Computed values

compound & space group & functional & remark & B/G ratio & speed of longitudinal sound waves [km/s] & shear sound velocity [km/s] & mean sound speed [km/s] & θ$_{D}$ [K] & minimum phonon thermal conductivity [W/(m·K)] \\
\hline
B$_{6}$ScTa$_{2}$ & No. 191 & r2SCAN meta-GGA & metallic, and in good metals electrons carry most of the heat & 1.15 & 8.00 & 5.08 & 5.59 & 792 & 2.3 \\
BaI$_{2}$·2H$_{2}$O & No. 15 & r2SCAN meta-GGA & - & 2.17 & 3.03 & 1.62 & 1.81 & 202 & 0.49 \\